{"compound": "initially bare Cu(110), after adsorbing 11.2 O per nm²", "system": "removal of one surface atom as CuO(g), 0.72 nm² cell", "method": "RPBE//r2SCAN+rVV10", "remark": "not checked against measurements; a rebuilt layer, which a real surface needn't reach; an upper bound; r2SCAN+rVV10's magnetism here may be an artefact", "ΔE_rem (minimum over sites found, any ligands supplied by the surface) [eV]": 4.65}
{"compound": "Sr₄Ti₃O₁₀ (Ruddlesden-Popper)", "system": "(001) film at -1% biaxial strain, space group Cmce, the ideal Ruddlesden-Popper cell's axes a ≤ b", "method": "PBEsol on r2SCAN+rVV10 geometries", "remark": "not checked against measurements", "a-axis Born effective charge averaged over the Sr atoms [e]": 2.47, "mean Sr BEC along b [e]": 2.47, "average dynamical effective charge of strontium in the c direction [e]": 2.67, "a-axis Born effective charge averaged over the Ti atoms [e]": 7.23, "mean Ti BEC along b [e]": 7.23, "average dynamical effective charge of titanium in the c direction [e]": 6.06}
{"compound": "BH2N(C(CH3)(NCH3))(CH3) adsorbed on Rh(111)", "method": "optB88-vdW//rev-vdW-DF2", "remark": "the same calculation in rev-vdW-DF2 missed its lab check", "adsorbate binding energy (negative = attractive) [eV]": -2.69, "formation energy w.r.t. BH₃(g) + NH₃(g) + CH₄(g) + H₂(g) [eV]": 0.40}
{"compound": "gas-phase dissociative electron attachment e⁻ + Ta(allyl)Cl4 → TaCl4 + allyl⁻", "method": "ωB97M-V//ωB97X-D3(BJ)", "remark": "not checked against measurements", "E_th (thermochemical, 0 K) [eV]": 1.36}
{"compound": "bilayer of WSSe (Se-W-S from the bottom) on MoSe2 sliding from AbA BaB to AbA CbC stacking", "system": "registry given bottom first, anions in caps, strained to a shared lattice constant a", "method": "LDA", "remark": "not checked against measurements", "peak shear stress between the layers on leaving the AbA BaB registry [MPa]": 873}
{"compound": "gaseous Si(CH2SiMe3)Cl3⁻", "system": "doublet, anion of: trichloro(trimethylsilylmethyl)silane", "method": "ωB97X-D3(BJ)", "zero-point energy [eV]": 3.905}
{"compound": "gaseous BCl2(OiPr)", "system": "name: dichloro(isopropoxy)borane", "method": "ωB97M-V without VV10//ωB97X-D3(BJ)", "μ [D]": 2.77}
{"compound": "Mo_6 on ML 1T-HfS₂", "method": "r2SCAN+rVV10", "remark": "this method missed its lab check; reactions weren't searched for, so a lower one may exist", "energy of the configuration with broken surface bonds relative to the lowest-energy intact one [eV]": -1.50}